formula  system  method  remark  core-level O 1s binding energy (from the vacuum level of the adsorbate-free surface, calibrated to one measured line) [eV]  core-level O 1s binding-energy shift (relative to the substrate's own line) [eV]  initial-state part of the O 1s shift (relative to the substrate's own line) [eV]  final-state (screening) part of the O 1s shift (relative to the substrate's own line) [eV]
α-cristobalite SiO2(101) with 4.9 single silanols per nm²  surface O atom (bonded to H and Si, and to Zr of the adsorbate; level with the adsorbate-free surface's top heavy atom) beside the adsorbed product of the step Zr-O-H* + HfCl4 → Zr-O-HfCl3* + HCl (earlier: ZrCl4 binds at O-H and loses Cl as HCl, then H2O replaces the grafted group's Cl with OH, releasing HCl (three times)), coverage 0.61 per nm²  r²SCAN ΔSCF on r²SCAN+rVV10 geometries  its lab check passed, but had no case like this; the product may have lower forms  539.75  1.78  1.64  0.14